Computed values

formula & symmetry & theory & remark & ΔE$_f$ [eV/atom] & measured \\
\hline
Pb2SSe & P3m1 & PBEsol & - & -0.41 & - \\
NaScN2I2 & P4/mbm & PET-OMat-S (machine-learned potential) & - & -0.87 & - \\
intermetallic Eu2NdPd2 & R-3, no. 148 & PBE+U & - & -0.61 & - \\
Ba2CoP3 & P21/c & PBE & - & -0.81 & - \\
GaAlAsSb & C2/m & PBEsol & - & 0.00 & - \\
SrMgCl4 & R-3m & PBE & - & -2.02 & - \\
Sc$_2$Fe$_4$O$_9$ & P2$_1$/c & PBE+U & - & -2.31 & - \\
Ga$_4$PAsSb$_2$ & I$\bar{4}$ & MACE-MPA-0 (machine-learned potential) & - & -0.26 & - \\
MgZnSe$_2$ & R3m & PBE & - & -0.97 & - \\
Ni$_4$CuIn$_5$ & P4/m & TPSS & - & -0.09 & - \\
Sr$_2$FeH$_6$ & Fm$\bar{3}$m & PBE & - & -0.51 & - \\
Ge$_3$C & R3m & MACE-MPA-0 (machine-learned potential) & - & 0.46 & - \\
low quartz (SiO$_2$) & - & PBEsol & doubtful & -2.86 & formation enthalpy = -910.94 kJ/mol (alpha, 298 K) \\
BaSrNb$_2$O$_6$ & Fm$\bar{3}$m & PBE & doubtful: it includes the strain energy of another functional's geometry & -2.84 & - \\
GaAl$_7$ & P4/mmm & PET-OMAD-S (machine-learned potential) & - & 0.01 & - \\
HfSi5C6 & R3 & PBE & - & -0.17 & - \\
MoSSe & P6$_3$mc & optB88-vdW & - & -0.85 & - \\
Hf2NbCN2 & P-3m1 & TPSS & doubtful: it includes the strain energy of another functional's geometry & -1.38 & - \\
SnSeClI & Cm & PBE+D3(BJ) & - & -0.44 & - \\
Sr2MgB2Se6 & C2/m & SevenNet-l3i5 (machine-learned potential) & - & -0.97 & - \\
Cs5RbI6 & P2/m & PET-MAD-S 1.6 (machine-learned potential) & - & -1.90 & - \\
In$_2$GaSb$_2$As & Imm2 & MACE-MPA-0 (machine-learned potential) & - & -0.15 & - \\
NbO2 & I4/mmm & r2SCAN & doubtful: it includes the strain energy of another functional's geometry & -2.67 & NbO2 (I41/a): formation enthalpy = -796.2 kJ/mol, or -2.751 eV/atom (298 K) \\
YInGa2O6 & P-3m1 & PBE & - & -2.21 & - \\
Cd3SeTe2 & C222 & PET-OMat-S (machine-learned potential) & - & -0.41 & - \\
CuZnCrF$_6$ & P$\bar{3}$1c & PBE+U & - & -2.42 & - \\
In$_4$PAs$_3$ & R3m & PBE+D3(BJ) & - & -0.20 & - \\
PbNi$_2$V$_2$O$_8$ & R$\bar{3}$ & PBE+U & - & -1.91 & - \\
SbB$_5$N$_6$ & R32 & PET-MAD-S 1.6 (machine-learned potential) & doubtful: it includes the strain energy of another functional's geometry & -0.59 & - \\
MgAl$_2$O$_4$ & Pnma & MACE-MPA-0 (machine-learned potential) & - & -2.98 & MgAl2O4 (spinel, Fd-3m): formation enthalpy = -2300.3 kJ/mol, or -3.4059 eV/atom (298 K) \\
ZrSnGe$_3$SiN$_8$ & Pm & optB88-vdW & - & -0.39 & - \\
Al$_3$PAsSb & P3m1 & PBE & - & -0.37 & - \\